{"formula": "amorphous InGaZnO4", "case": "O atom (bonded to 1 Ga and 2 Zn; 3.30 Å from the defect) at interstitial H (charge -1; as H on metal; nearest metals Zn at 1.6 Å, In at 2.1 Å, Zn at 2.8 Å, In at 3.0 Å and Ga at 3.3 Å)", "xc": "DFT-r2SCAN", "remark": "not checked against measurements; a learned potential made the glass; usually not the lowest form at this charge; without the cell's charged background, about 0.2 eV higher per unit of positive charge; with the core hole its sign may differ", "initial-state chemical shift of the O 1s binding energy from its mean in the defect-free film [eV]": 0.23, "initial-state ΔBE(O 1s) vs. the same atom without the defect [eV]": 0.22}